1. LiTaO3 (R3c), LiNbO3-type structure, in uniaxial strain normal to (0001), lateral lattice held: r2SCAN (remark: not checked against measurements; in r2SCAN an instability sets in before the peak) ideal strength with lateral strains fixed at zero (first peak in true stress) 30.9 GPa, ε_eng at peak tensile stress 18 %, ideal strength normalized by the longitudinal modulus 0.106
2. RuAl (ruthenium aluminide) (Pm-3m, no. 221), uniaxial strain ⊥ (111), zero transverse strain: PBEsol (remark: not checked against measurements; in r2SCAN an instability sets in before the peak) ideal strength with lateral strains fixed at zero (first peak in true stress) 33.0 GPa, ε_eng at peak tensile stress 33 %
3. GaAs (gallium(III) arsenide) (F-43m, no. 216), uniaxial strain ⊥ (100), zero transverse strain: r2SCAN (remark: not checked against measurements) ideal strength with lateral strains fixed at zero (first peak in true stress) 20.3 GPa, ε_eng at peak tensile stress 36 %, ideal strength normalized by the longitudinal modulus 0.174
4. Si3N4 (silicon nitride) (P63/m, no. 176), β-Si3N4 type, strained along the (0001) normal, no transverse cell relaxation: HSE06 on r2SCAN geometries (remark: not checked against measurements) theoretical strength in uniaxial strain estimated at the r2SCAN peak-stress strain 65.6 GPa